Simulation summary

| compound | space group | method | E_form [eV/atom] |
|---|---|---|---|
| Ba₂As | Fm-3m | HSE06 | -1.0 |